First-principles data

crystal; space group; system; experiment; functional; remark; result
(021) Li2 Ni1 O3 surface; C2/m; spin-restricted; -; r2SCAN+U; -; surface energy γ 1.44 J m⁻²
AgRhS2; P21/m; -; -; harmonic phonons in HSE06 (as a correction to r2SCAN's); -; "⟨ω_ph⟩ (HSE06) 236 1/cm; HSE06 zero-point energy 44.0 meV atom⁻¹; wavenumber of the softest cell-doubling phonon with the HSE06 hybrid functional (negative when imaginary) 23 1/cm; phonon ω_max (HSE06) 417 1/cm; Ag mean force constant ⟨F⟩ from HSE06 82.5 N/m"
KLiZnO2; C2/m; -; -; DFT (r2SCAN); -; ΔH_f -1.71 eV atom⁻¹
calcite-type ScBO3; R-3c; -; -; hybrid DFT (HSE06); -; largest eigenvalue of the κ_l tensor at room temperature (HSE06 + BTE) 18.77 W/(m·K)
langasite-type Sr3Ga3TaSi2O14; -; -; density = 5.12 g/cm³ (langasite type, single crystal, 298 K); DFT (r2SCAN); -; "ρ 5.11 g/cm^3; energy above the convex hull of competing phases -19 meV atom⁻¹; E_coh 6.01 eV atom⁻¹"
Na1 O2 Pr1; I4_1/amd; -; -; hybrid DFT (HSE06); 4f levels left out; "calculated smallest valence-to-conduction band separation at the same k-point 4.80 eV; calculated band gap in the presence of spin-orbit coupling 4.70 eV"
langasite-type Ba3Ga3TaSi2O14; -; -; -; DD-RSH-CAM with spin-orbit coupling; -; calculated VBM–CBM gap 7.53 eV
Sr2SiO4; Imma; -; -; DFT (r2SCAN); -; "maximum directional lattice thermal conductivity at room temperature from the Boltzmann transport equation with r2SCAN 2.92 W/(m·K); relative increase in r²SCAN κ_lat at room temperature on removing phonon-isotope scattering 0.41 %"
(100) orthorhombic CaVO3 surface; Pnma; -; -; DFT (r2SCAN); -; surface energy γ 1.05 J m⁻²
(100) P1 Sb3 Sn2 Zn2 surface; C2; -; -; DFT (r2SCAN); -; surface energy γ 0.57 J m⁻²
cubic SrTiO3; Pm-3m; -; -; r2SCAN with spin-orbit coupling; -; "energy separation between the valence-band maximum and the split-off band in r2SCAN 0.019 eV; r2SCAN spin splitting at the valence band maximum 0.000 meV; linear-in-k spin-splitting parameter of the valence band edge from r²SCAN 0.00 eV Å; r2SCAN Rashba fraction of the VBM spin texture 0.00 %; CBM split-off energy calculated with r²SCAN 0.029 eV"
Y6AlSi2; Immm; -; -; DFT (r2SCAN); -; magnetization M 0.03 Bohr magnetons per atom
As2 O9 S2; P2_1/c; -; -; DFT (r2SCAN); -; magnetization M 0.00 Bohr magnetons per atom
Ca2 O8 Sr1 V2; R-3; -; -; r2SCAN+U; -; "G-modulus 43 GPa; Young's modulus (Y) 112 GPa"
Br1 S1 Sc1; Pmmn; -; -; Boltzmann equation in r2SCAN+rVV10; -; mode-averaged phonon linewidth normalized by frequency at room temperature with the r2SCAN meta-GGA 1.8 %
Mg1 S4 Zn3; P-43m; temperature: 300, mass of: Mg, mass: 65.4; -; Boltzmann equation in the hybrid HSE06, with Mg's mass set to 65.4; -; "coherence fraction κ_C/κ_L at room temperature (HSE06 phonon BTE, one element's mass changed) 1.11 %; 4ph share of the total scattering rate of heat-carrying phonons at room temperature (HSE06 phonon BTE, mass substitution on one element) 17.2 %; Λ_50% of κ_L accumulation (300 K, BTE, HSE06, one element's mass changed) 297.6 nm; κ_lat(300 K) along the a axis from the BTE with HSE06 force constants and mass substitution on one element 27.99 W/(m·K); κ_ph,b (300 K, HSE06 BTE, modified mass for one atomic species) 27.99 W/(m·K); κ_ph parallel to c at room temperature from the Peierls–Boltzmann equation at the HSE06 level, with one element assigned a different mass 27.99 W/(m·K)"